Simulation summary

compound; space group; method; formation energy [eV atom⁻¹]
FeCo4Pt; P6/mmm, no. 191; r²SCAN; -0.1